| compound | space group | functional | remark | density of states within about 0.4 eV of the Fermi energy [states/eV per atom] |
|---|---|---|---|---|
| Mg7CuO8 | No. 123 | HSE12s | doubtful: a missing or small moment may come from starting with too little spin, or none | 0.069 |